Calculated properties

Within r²SCAN+rVV10, a loss peak (mostly the O-H stretch of weakly hydrogen-bonded OH bonded to Si) in the infrared difference spectrum (after less before, reacting groups only, field normal to the surface, 20 cm-1 line width) of the step O-H* + Si(nPr)Cl3 → O-Si(nPr)Cl2* + HCl on (101)-oriented alpha-cristobalite SiO2 with 4.9 Q3 Si-OH surface sites per nm² (slab model with a cell area of 1.6 nm²) (remark: not checked against measurements; the product may have lower forms) is found to have an infrared intensity lost (per cell, as that of one line of the same height) of 18 km/mol.